First-principles data

At the evGW0@r2SCAN level, NaHS [Pmc21] shows a calculated energy gap of 6.0 eV. According to r2SCAN+rVV10, In substituting for Tl in Na2AgTlF6 [R3] (1 in 4) has a ΔE_sub of -3.2 eV. According to MACE-MPA-0 (machine-learned potential), the N_i^{×} defect in tetragonal zirconium nitride (Zr4N3) [I4/mmm] (35-atom cell, N-rich) has a formation enthalpy of -3.1 eV. According to HSE06, Zr6CoGa2 [P-62m] has a mean density of states in a window of roughly ±0.4 eV centred on E_F of 0.831 states/eV per atom. According to r²SCAN, hexagonal NbNi3 intermetallic [P6_3/mmc] has a length of lattice vector a of 5.092 Å, a c-axis lattice parameter of 4.287 Å, a theoretical density of 9.281 g/cm3, an average nearest-neighbor distance of 2.498 Å and a minimum distance between any two atoms of 2.482 Å. At the HSE06 level, the Al_Ga^{×} defect (site 2 of 3) in triclinic indium gallium aluminum arsenide (In3Ga3AlAs7) [P1] (28-atom cell) shows an average nearest-neighbor outward relaxation at the defect site of -0.005 Å and a displacement d_max of the most displaced host atom of 0.006 Å. According to HSE06, the (110) facet of orthorhombic BaZn2 intermetallic [Imma] (6.3 Å film) (remark: doubtful: it includes the strain energy of another functional's geometry) has a specific surface energy of 0.6 J m-2. At the r²SCAN level, the (110) facet of cubic LaScGa2 intermetallic [Fm-3m] (10.0 Å film) shows an electron work function of 3.3 eV.